| formula | symmetry | case | theory | remark | result |
|---|---|---|---|---|---|
| isolated Ag adatom on Al(110) | - | - | RPBE | the same calculation in r2SCAN+rVV10 missed its lab check on barriers | hopping diffusion barrier in the easiest direction 0.409 eV; hopping diffusion barrier in the second easiest direction 0.625 eV; barrier for exchange with a surface atom 0.366 eV |
| structurally amorphous Ru$_{36}$Al$_{54}$N$_{10}$ | - | melt-quenched, atoms at rest | PBEsol + Kubo-Greenwood | the same calculation in r2SCAN missed its lab check on glasses; the true value may be far higher, owing to localization; a learned potential made the glass | residual resistivity 319 μΩ cm |
| Al(N(CH3)2)3 adsorbed on Al/Sc-terminated Al3Sc(111) precovered with 6.9 Cl per nm² | - | 2.03 nm² cell | rev-vdW-DF2 | this method missed its lab check on clean surfaces; the layer rearranges into a higher form than its reference, and a lower one may exist | adsorption energy (negative if bound) -1.15 eV; change in adsorption energy from the clean surface (positive if weaker) 0.88 eV |
| Al$_{8}$As$_{7}$Sb | #216 | P at the Al position, an ordered alloy, on the 16e site with 3 As + 1 Sb neighbours at a mean 2.49 Å | HSE | - | highest stable charge 2 e; lowest stable charge 0.00 e |
| aqueous cleavage of the Ge-O bond of GeH2(GeH3)-OH (a cluster model of germanium) by F⁻ | - | 3 further explicit waters, etchant at 1 mol/L, associative path | ωB97M-V/C-PCM//B3LYP-D4 | this method missed its lab check; no saddle was found, so a constrained structure stands in for it; in ωB97M-V/SMD it lies below a neighboring minimum, so is no barrier from that side | Gibbs energy of the second transition state relative to the separated reactants (Ge-O breaks, 25 °C) 85.3 kJ/mol |
| a bilayer of PtSSe (Se-Pt-S from the bottom) on PtSe2 midway between AbC AbC and AbC BcA stacking | - | sites lettered from the bottom, anions in capitals, strained to a common lattice | rev-vdW-DF2 | not checked against measurements | electrostatic potential step (vacuum above minus below) -693.3 mV |
| amorphous Ga-Zn oxide (Ga:Zn = 1:1) | - | H atom (neighbours Zn at 1.67 Å (which has 3 O), Zn at 1.82 Å (3 O); nearest O at 2.52 and 2.82 Å) at an O vacancy holding one H (charge 0; as H on metal; the missing O was bonded to 1 Ga and 3 Zn; nearest metals Zn at 1.8 Å, Zn at 1.9 Å, Ga at 1.9 Å, Ga at 2.9 Å and Zn at 3.0 Å) | LAK on r2SCAN geometries | not checked against measurements; a learned potential made the glass; it may ionize in a larger cell; this form is never the stable one in HSE06 | isotropic ¹H hyperfine coupling 165 MHz; principal ¹H hyperfine value (smallest in size) 160 MHz; principal ¹H hyperfine value (middle in size) 162 MHz; principal ¹H hyperfine value (largest in size) 173 MHz |
| monoclinic zirconia | - | Al at the Zr position adjacent to Sc at the Zr position, charge -1, spin 1/2, about C1 symmetry, nucleus: Zr with 7 O at 2.06 to 2.31 Å, 4.01 Å from the atom with the most spin | HSE | this charge is never the stable one; the isotropic part is numerically unsure by about 3 MHz; the isotropic part lacks core polarization | isotropic ⁹¹Zr hyperfine coupling a -0.54 MHz |
| the gas-phase ligand exchange Cu(P(CH3)3)Cp + Al(CH3)3 → Cu(P(CH3)3)(CH3) + Al(CH3)2Cp | - | - | transition-state theory with Eckart tunneling on ωB97M-V//ωB97X-D3(BJ) | not checked against measurements; in ωB97M-V at 300 °C it's limited by the products' separation, so only an upper bound; overstated, as the saddle lies below the reactants | log10 of the reaction probability per collision (100 °C, high-pressure limit) -8.7; log10 of the reaction probability per collision (200 °C, high-pressure limit) -6.8; log10 of the reaction probability per collision (300 °C, high-pressure limit) -5.6; log10 of the reaction probability per collision (400 °C, high-pressure limit) -4.9 |
| 4H-SiC | P63mc | As on Si's site next to Mg on Si's site, 4H polytype, charge +1, spin 1, on the hexagonal site of Si and the quasi-cubic site of Si, about Cs symmetry | DD-PBE0 on HSE06 geometries | - | net spin on all the As atoms 0.00 electrons; net spin on all the C atoms 1.83 electrons; net spin on all the Mg atoms 0.10 electrons; net spin on all the Si atoms 0.07 electrons |
| reactant complex of the gas-phase oxygen transfer IrCp + N2O → IrOCp + N2 | - | triplet | PW6B95-D3(BJ)//ωB97X-D3(BJ) | not checked against measurements; strong spin-orbit coupling is left out | enthalpy at 298 K relative to the separated reactants -131.5 kJ/mol |
| the reactant complex of the gas-phase oxidative addition Ru(tmm)(CO)2 + SiHCl3 → RuH(SiCl3)(tmm)(CO)2 | - | singlet; tmm: trimethylenemethane | PW6B95-D3(BJ)//ωB97X-D3(BJ) | not checked against measurements | enthalpy at 298 K relative to the separated reactants -55.2 kJ/mol |
| α-cristobalite SiO$_{2}$(101) surface with 4.9 single silanol groups per nm² | - | C atom (in C12H29O4Zr; bonded to H, O and 2 C; C-O 1.46 Å, C-C 1.51 Å) of reacted Zr(OiPr)4 (turned into C12H29O4Zr (with H from the slab, on O)), coverage 0.61 per nm² | PBEsol ΔSCF on r2SCAN+rVV10 geometries | not checked against measurements; other products may be lower | core-level C 1s binding-energy shift (relative to C bonded to H, O and 2 C in gaseous Zr(OiPr)4) 0.20 eV |
| zinc-blende GaAs | F-43m | Be on Ga's site next to S on As's site, charge 0, C3v symmetry, atom: the defect's Be, with 1 S and 3 As as neighbours | r²SCAN | - | on-site force constant (stiffest axis, with all other atoms held) 6.96 eV/Å²; on-site force constant (middle axis, with all other atoms held) 6.95 eV/Å²; on-site force constant (softest axis, with all other atoms held) 3.94 eV/Å² |
| aluminum arsenide | #216 | primary As recoil, bonded to 4 Al, 144-atom cell at 0 K, kicked along [0.75 0.4 1], 54° from pointing at a bonded neighbour, on a line that passes 1.4 Å from the As atom 3.8 Å ahead | r2SCAN molecular dynamics | - | greatest kinetic energy of any other atom (after a recoil of 17.2 eV) 2.0 eV |
| amorphous oxide of In and Zn in the atomic ratio 1:5 | - | O atom (bonded to 1 In and 2 Zn; 3.70 Å from the defect) at interstitial H (charge +1; as a hydroxyl; nearest metals Zn at 2.3 Å, Zn at 2.4 Å, Zn at 2.5 Å, Zn at 2.5 Å and Zn at 2.8 Å) | HSE06 on r2SCAN geometries | such values missed their lab check; a learned potential made the glass | quadrupole coupling C_Q of ¹⁷O 3.41 MHz |
| titanium disilicide | #63 | Ir in solid solution, rich limits set by the pure elements or spontaneous vacancies, ignoring other compounds | PBEsol on r2SCAN geometries | the same calculation in r2SCAN missed its lab check | equilibrium activation energy of diffusion by Ti vacancies, from its most stable site (Ti-rich) 10.81 eV; equilibrium activation energy of diffusion by Si vacancies, from its most stable site (Ti-rich) 1.52 eV; equilibrium activation energy of diffusion by Ti vacancies, from its most stable site (Si-rich) 5.77 eV; equilibrium activation energy of diffusion by Si vacancies, from its most stable site (Si-rich) 2.53 eV |
| amorphous oxide of Ga and Zn in the atomic ratio 5:1 | - | O atom (bonded to 3 Ga; 1.85 Å from the defect) at an O vacancy (charge +2; the missing O was bonded to 3 Ga; nearest metals Ga at 1.8 Å, Ga at 1.9 Å, Ga at 2.6 Å, Ga at 3.2 Å and Ga at 3.3 Å) | HSE06 on r2SCAN geometries | such values missed their lab check; a learned potential made the glass; includes a lasting rearrangement of the glass | quadrupole coupling C_Q of ¹⁷O 5.53 MHz |
| clean Ru(0001) | - | one impact of a neutral 25 eV F atom, incident along the normal, on a line that passes 0.77 Å from Ru at the top and 1.30 Å from Ru 2.0 Å below the top, slab at 0 K, depths below the host's highest atom, negative above it | r2SCAN molecular dynamics | one trajectory, not a mean | distance from the projectile to its nearest atom (at 28.3 fs) 1.88 Å; distance from the projectile to its nearest atom (at 33 fs) 2.15 Å; distance from the projectile to its nearest atom (at 37.6 fs) 2.11 Å; distance from the projectile to its nearest atom (at 46.8 fs) 2.52 Å; distance from the projectile to its nearest atom (at 51.6 fs) 2.88 Å |
| the reaction NiCl2* → NiCl* + Cl* on Si-terminated NiSi2(111) precovered with 7.8 H per nm² | - | 1.15 nm² cell | optB88-vdW//rev-vdW-DF2 | the same calculation in rev-vdW-DF2 missed its lab check on clean surfaces' barriers; the layer rearranges into a higher form than its reference, and a lower one may exist; it may split as it lands | activation barrier from the adsorbed reactant 0.52 eV |
| SiHF2 adsorbed on Ir(100) | - | - | RPBE//rev-vdW-DF2 | the same calculation in rev-vdW-DF2 missed its lab check | formation energy (against HF(g), SiH4(g) and H2(g)) -3.08 eV |
| wurtzite-type AlN with magnesium substituted on 16.7% and hafnium on 16.7% of the cation sites | - | (0001) film at +2% biaxial strain, one quasi-random Al32Mg8Hf8N48 cell, uniform polarization reversal through the layered hexagonal structure | r2SCAN+rVV10 | not checked against measurements | switching barrier 135.0 meV per formula unit; energy of the reversed state relative to the start, with the dopants left in place -6.1 meV per formula unit; spontaneous polarization (half the charge switched along c) 102.9 μC/cm² |
| gaseous In(allyl)3 | - | name: tris(allyl)indium | binary-encounter-Bethe (BEB) theory on G0W0 levels//ωB97X-D3(BJ) | not checked against measurements | electron energy at the peak of the ionization cross section 70 eV |
| gas-phase dissociative ionization e⁻ + Ti(OMe)4(OMe2) → Ti(OMe)4 + Me2O⁺ + 2 e⁻ | - | - | r2SCAN-D4//ωB97X-D3(BJ) | not checked against measurements | thermochemical threshold energy at 0 K 9.84 eV |